Computed values

crystal & symmetry & system & method & calculated lowest direct band-gap energy E_dir [eV] \\
\hline
ordered InP0.8As0.2(100) & Imm2 & 6.4-Å-thick slab & HSE06@PBE & 1.424 \\